A Ga atom (bonded to 5 O; to 6 O without the defect; 2.31 Å from the defect) at an O vacancy (charge 0; the missing O was bonded to 1 In and 3 Ga; nearest metals Ga at 1.8 Å, Ga at 2.3 Å, Ga at 2.3 Å, In at 2.4 Å and Ga at 3.6 Å) in amorphous InGaZnO4 was studied in LAK on r2SCAN geometries (remark: such values missed their lab check; a learned potential made the glass; it may ionize in a larger cell), where its ⁷¹Ga quadrupole coupling C_Q (eQV_zz/h) equals 16.6 MHz.